| crystal | symmetry | case | functional | remark | result |
|---|---|---|---|---|---|
| wurtzite-structure Al₀.₆₇Sc₀.₃₃N with 8.33% of its cation sites occupied by B | - | fully relaxed Al₂₈Sc₁₆B₄N₄₈ supercell, one special quasi-random structure | DFT (LDA) | not checked against measurements | cell parameter a 3.229 Å; lattice parameter c 4.837 Å |
| unpassivated TiN(100) surface | - | reaction Ru(dmbd)(CO)3 → Ru(dmbd)(CO)2* + CO* (dissociative adsorption; dmbd = 2,3-dimethylbutadiene), surface cell area 1.16 nm² | r²SCAN+rVV10 | not checked against measurements; a further reaction gives a lower product | energy of the product relative to the separated reactants -1.27 eV |
| lanthanum interstitial in amorphous TaN | - | relaxed from the largest voids, site-averaged | DFT-r2SCAN | this method missed its lab check; a learned potential made the glass; other atoms move most in some hops; some hops end in hardly any well; single hops understate the barrier to diffusion | minimum migration energy for one hop 2.40 eV; solution energy at the saddle point of the lowest-barrier hop, relative to bulk La 2.17 eV |
| reaction RuCl₄* + AlCl₂* → AlCl₃* + RuCl₃* on the Al-terminated RuAl(100) surface | - | - | r²SCAN+rVV10//rev-vdW-DF2 | the same calculation in rev-vdW-DF2 missed its lab check; the saddle is only one stage's, and another may be higher; DFT didn't follow the whole path | E_act vs. separately adsorbed reactants 0.40 eV |
| HfO₂ (T phase, P42/nmc symmetry) | - | εxx = εyy = -1% referred to the polar phase's (011) plane, this phase's own lowest-energy orientation | r²SCAN+rVV10 | not checked against measurements; the tetragonal cell is distorted, and is tetragonal only on average | direction-averaged optical permittivity 4.72 |
| reaction of adsorbed MoO₂(NH₂)Cl₂ with adsorbed H to produce adsorbed MoO₂(NH₂)Cl and HCl on the Mo/N-terminated (001) surface of β-Mo₂N | - | - | optB88-vdW//rev-vdW-DF2 | the same calculation in rev-vdW-DF2 missed its lab check; close to its periodic image, so may depend on the cell's size; only an estimate, as no saddle converged | E_act vs. separately adsorbed reactants 1.68 eV |
| zinc-blende InAs | F-43m | Sc on In's site | DD-RSH-CAM | this method missed its lab check | stable dopant charge state q (the only one) 0.00 e |
| Pca2₁ ZrO₂ with 6.25% Ti on the cation sites | - | (111) thin film, in-plane biaxial strain 0%, one Zr₃₀Ti₂O₆₄ quasirandom supercell, homogeneous ferroelectric switching along the Pbcm path in which O²⁻ penetrates the cation planes | DFT (LDA) | not checked against measurements | polarization reversal barrier 122.0 meV per formula unit; total energy change on polarization reversal with the dopant configuration frozen 0.2 meV per formula unit; spontaneous polarisation along c, taken as half the switched charge 66.6 μC cm⁻² |
| low-density a-InGaZnO₄ model with ρ = 5.24 g·cm⁻³ | - | Zn atom (bonded to 4 O; to 5 O without the defect; 2.91 Å from the defect) at an O vacancy holding two H (charge +2; as one H on metal and a hydroxyl; the missing O was bonded to 2 In and 2 Zn; nearest metals In at 2.0 Å, In at 2.2 Å, Zn at 2.2 Å, Zn at 2.3 Å and Ga at 3.4 Å) | LAK on r²SCAN geometries | such values missed their lab check; a learned potential made the glass | QCC C_Q for Zn-67 -24.7 MHz |
| hydroxylated α-cristobalite SiO₂(101) with 4.9 single silanols per nm² | - | reaction O-Sn(NMe2)3* → O-Sn(NMe2)(NMeCH2)* + HNMe2 (hydrogen transfer between ligands; following O-H* + Sn(NMe2)4 → O-Sn(NMe2)3* + HNMe2; the grafted Sn is bonded to one O of the surface), surface cell area 1.63 nm² | r²SCAN+rVV10 | - | d(H–N) at the TS (bond formed) 1.13 Å; d(Sn–C) at the TS (bond formed) 2.53 Å; TS bond length of the C–H bond that is cleaved 1.75 Å; TS bond length of the Sn–N bond that is cleaved 2.20 Å; lower bound on the imaginary frequency of the transition state 361 cm-1 |
| the gas-phase reaction Hf(nPr)4 → HfH(nPr)3 + propene | - | - | transition-state theory on r²SCAN-D4//PBE0-D3(BJ) | not checked against measurements; the saddle lies below the separated products | log10 of the HPL rate constant k∞ in s⁻¹ at 200 °C 0.0; log10 of the HPL rate constant k∞ in s⁻¹ at 300 °C 2.3; log10 of the HPL rate constant k∞ in s⁻¹ at 400 °C 3.9 |
| the reaction Al(Me-amd)(CH3)2* → Al(Me-amd)(CH3)* + CH3* on Al-terminated θ-CuAl2(001) | - | Me-amd: N,N'-dimethylacetamidinate | harmonic transition-state theory on RPBE//rev-vdW-DF2 | no saddle, as the path falls straight to the products | log10(kf/s⁻¹) at 200 °C 6.4; log10(kf/s⁻¹) at 300 °C 7.3; log10(kf/s⁻¹) at 400 °C 7.9; log10 of the reverse rate constant in s⁻¹ at 300 °C, per site at unit coverages 3.7; reactive sticking coefficient at 300 °C (log10) -14.7 |
| gallium arsenide | - | As self-interstitial (Asᵢ), net charge -1 e | DFT-r2SCAN | such values missed their lab check; one k-point can split like atoms by about 0.3 eV | initial-state EB(defective) − EB(pristine) for As 3d, averaged over 2 atoms 1.2 Å from the defect center -1.12 eV; initial-state EB(defective) − EB(pristine) for As 3d, averaged over 2 atoms 3.7 Å from the defect center -0.22 eV; initial-state EB(defective) − EB(pristine) for As 3d, averaged over 2 atoms 4.0 Å from the defect center -0.39 eV; initial-state EB(defective) − EB(pristine) for As 3d, averaged over 2 atoms 4.2 Å from the defect center -0.34 eV |
| conversion of the ring species cyclo[CH₂CH₂CH₂CH₂CH₂CH₂]* to cyclo[CH₂CH₂CH₂CH₂CH₂CH]* with release of H* onto Mo(110) | - | - | harmonic transition-state theory on rev-vdW-DF2 | this method missed its lab check on barriers | log10(kf/s⁻¹) at 200 °C 6.6; log10(kf/s⁻¹) at 300 °C 7.6; log10(kf/s⁻¹) at 400 °C 8.4; log10 of the reverse rate constant in s⁻¹ at 300 °C, per site at unit coverages 4.5; reactive sticking coefficient at 300 °C (log10) -2.0 |
| cleavage of the Ga–N bond by NH₃ in water for the Ga(OH)₂(H₂O)-NHGa(OH)₂(H₂O) cluster model of GaN | - | 3 additional explicit waters, etchant concentration 1 mol/L, via initial coordination of the entering group to the metal | r²SCAN-D4/SMD//B3LYP-D4 | this method missed its lab check; the change with temperature is unreliable; the metal has fewer neighbors than in many solids, so may react far more easily than its film; the metal may hold too few waters; ωB97M-V's barriers on metals are below measured ones; forms with a further bridge, which can be much lower, were left out | log10(k_Eyring/s⁻¹) per bond at 80 °C with 1 mol/L etchant 4.5 |
| O vacancy occupied by a single H atom in amorphous In-Ga-Zn-O (In:Ga:Zn = 1:2:1) | - | mean over 4 sites with 1 In + 1 Ga + 1 Zn around the site, Fermi level at the conduction band minimum, against ½O2 and ½H2 | DFT-HSE06 | a learned potential made the glass; not checked against measurements | formation energy in charge state +1 3.09 eV |
| reaction 2 Mo3Si(s) + SiH2I2(g) → Mo5Si3(s) + MoI2(s) + H2(g) | - | - | RPBE//rev-vdW-DF2 | not checked against measurements | reaction energy (electronic) -0.46 eV; Gibbs free energy change at 200 °C for gaseous reactants and products each at 1 bar -0.13 eV; Gibbs free energy change at 300 °C for gaseous reactants and products each at 1 bar -0.06 eV; Gibbs free energy change at 400 °C for gaseous reactants and products each at 1 bar 0.00 eV |
| surface reaction CH₃CHC(O)CHCCHC_ads → CH₂CHC(O)CHCCHC_ads + H_ads on single-crystal Ru(0001) | - | - | r²SCAN+rVV10//rev-vdW-DF2 | not checked against measurements | reaction energy relative to isolated adsorbed species, without coadsorbate interactions -0.64 eV |
| F + Cl system (two neutral atoms in free space) | - | lowest electronic state found, classical scattering, repulsive part of the potential, vs. center-of-mass energy | scalar-relativistic ωB97M-V | not checked against measurements | momentum transfer cross-section σmt at a collision energy of 100 eV 2.07 Å²; momentum transfer cross-section σmt at a collision energy of 300 eV 1.24 Å²; momentum transfer cross-section σmt at a collision energy of 1000 eV 0.552 Å²; momentum transfer cross-section σmt at a collision energy of 3000 eV 0.219 Å² |
| aqueous cleavage of the Si-O bond of Si(OH)3-OC2H5 (a cluster model of deposited SiO2) by HF2⁻ | - | associative pathway, 3 additional explicit waters, etchant concentration 1 mol/L | ωB97M-V/C-PCM//B3LYP-D4 | this method missed its lab check | Gibbs free energy barrier at 25 °C (largest rise from the reactants or any preceding minimum) 48.8 kJ mol⁻¹; log10(k_Eyring/s⁻¹) per bond at 25 °C with 1 mol/L etchant 4.2 |
| diamond-cubic Ge | Fd-3m | Te on Ge's site next to a vacancy of Ge, in the lowest form on its migration path | DFT-HSE06 | the same calculation in r2SCAN missed its lab check | relaxation volume for q = -2, EF at the VBM -6.3 Å3; defect relaxation volume in charge state -2 at EF = E_CBM -22.5 Å3 |
| CF₄ on a hydroxylated hexagonal La₂O₃(0001) slab with 10.0 surface OH per nm² | - | molecularly adsorbed at 0.83 per nm² | r²SCAN+rVV10 | one of several forms of this termination; the surface is metastable, as it has a lower form | net charge of the adsorbed species by Bader partitioning -0.04 e; adsorption-induced change in vacuum level, ΔE_vac 0.02 eV |
| gas-phase reaction Bi(OtBu)3 + HF → BiF(OtBu)2 + tBuOH | - | - | transition-state theory on PBE0-D3(BJ) | not checked against measurements; the saddle lies below the separated products; the reactants first form a complex; the barrier from the reactants' complex may be much higher | log10(k_obs/s⁻¹) under pseudo-first-order conditions, 100 Pa co-reactant, 200 °C 6.7; log10(k_obs/s⁻¹) under pseudo-first-order conditions, 100 Pa co-reactant, 300 °C 5.9; log10(k_obs/s⁻¹) under pseudo-first-order conditions, 100 Pa co-reactant, 400 °C 5.3 |
| amorphous indium gallium oxide with an atomic In:Ga ratio of 3:1 | - | In atom (bonded to 5 O and 1 H; to 5 O without the defect; 2.04 Å from the defect) at an O vacancy holding one H (charge +1; as H on metal; the missing O was bonded to 3 In; nearest metals In at 2.0 Å, In at 2.1 Å, In at 2.2 Å, In at 3.7 Å and In at 3.7 Å) | HSE06 on r²SCAN geometries | such values missed their lab check, which had only other elements; a learned potential made the glass; the sign means little, as η is near 1 | nuclear quadrupole interaction constant C_Q(¹¹⁵In) -361 MHz |
| bare W(110) | - | reaction HfCp(OMe)3 → C8H13HfO3* + H* (by C-H scission; HfCp(OMe)3 = (cyclopentadienyl)trimethoxohafnium) at a full inhibitor layer of butanethiol (bound by BuSH → C4H9* + S* + ½ H2; 2.7 per nm²), 1.48 nm² cell, gas at 10 Pa | transition-state theory on optB88-vdW//r²SCAN+rVV10 | not checked against measurements; with estimated vibrations | Arrhenius activation energy of the surface reaction starting from the adsorbed state at 250 °C 0.87 eV; base-10 logarithm of the unimolecular rate constant from the adsorbed state in s⁻¹ at 250 °C -1.4; log10(k_rev/s⁻¹) at 250 °C 2.5; log10 of the reaction probability per surface collision at 250 °C -10.6 |
| Rh(111)/Ir(111) interface between fcc Rh and fcc Ir | - | the lowest in energy of 3 small samples, listed from the bottom up, strained by up to 0.6%, close-packed rows parallel, with about 50% of the atoms exchanged at random between the two interfacial planes | LAK + Landauer transport | the same calculation in r2SCAN missed its lab check on sharp joins of pure metals; the mixing is imposed, and needn't be stable | Sharvin-corrected specific resistance 0.0905 fΩ m²; R̄ (incident from bottom Rh) 22.6 %; electron reflection coefficient R (mean), top Ir side incidence 8.58 %; G/A (Landauer) 1.719 ×10¹⁵ S/m² |
| gas-phase ion-pair formation e⁻ + ScCl3(OMe2) → ScCl3⁻ + Me2O⁺ + e⁻ | - | - | PBE0-D3(BJ)//ωB97X-D3(BJ) | not checked against measurements | thermochemical threshold at 0 K 9.17 eV |
| aqueous cleavage of the B-O bond of [B(OH)3-OSiH3]⁻ (a cluster model of borosilicate glass) by H3PO4 | - | microsolvated by 3 additional H2O, c(etchant) = 1 mol/L, dissociative path | ωB97M-V/SMD//B3LYP-D4 | this method missed its lab check | gas-phase electronic contribution to the activation free energy at 25 °C 30.1 kJ mol⁻¹; implicit-solvent correction to the activation free energy at 25 °C 4.0 kJ mol⁻¹; contribution of the zero-point energy change to the free energy of activation at 25 °C -3.5 kJ mol⁻¹; finite-temperature enthalpy correction to the Gibbs free energy barrier (without ZPVE) at 25 °C -2.0 kJ mol⁻¹; entropic contribution (−TΔS‡) to the Gibbs free energy of activation at 25 °C 7.2 kJ mol⁻¹ |
| gaseous GaMe(OMe)⁻ | - | singlet, anion of: methoxo(methyl)gallium | ωB97X-D3(BJ) | - | E_ZPE 2.026 eV |
| reactant complex of the gas-phase protolysis MoH2Cp2 + CH3OH → MoH(CH3O)Cp2 + H2 | - | singlet state | PBE0-D3(BJ)//ωB97X-D3(BJ) | not checked against measurements | H(298 K) − ΣH(free reactants, 298 K) -29.8 kJ mol⁻¹ |
| bond cleavage in SiH₄* giving SiH₃* + H* on Si-terminated C54-TiSi₂(111) after preadsorption of 10.3 Cl atoms nm⁻² | - | 1.36 nm² surface supercell | r²SCAN+rVV10//rev-vdW-DF2 | the same calculation in rev-vdW-DF2 missed its lab check on clean surfaces' barriers; the layer has a lower arrangement that the search missed; the surface itself rearranges; counts from the reactant's rearranged layer; the top may be too high, as its layer is in a higher form than the reactant's; may include a further rebuilding of the surface | transition-state energy relative to the gas-phase reactant 0.75 eV |
| amorphous oxide with a metal composition of In:Ga:Zn = 1:1:2 | - | O atom (bonded to 1 Ga and 3 Zn; to 1 In, 1 Ga and 1 Zn without the defect; 2.18 Å from the defect) at an O vacancy (charge +2; the missing O was bonded to 2 Ga and 1 Zn; nearest metals Zn at 1.9 Å, Ga at 2.2 Å, Zn at 2.5 Å, Zn at 2.6 Å and Ga at 2.9 Å) | LAK on r²SCAN geometries | such values missed their lab check; a learned potential made the glass; includes a lasting rearrangement of the glass; the sign means little, as η is near 1 | ¹⁷O quadrupole coupling constant (C_Q) 3.22 MHz |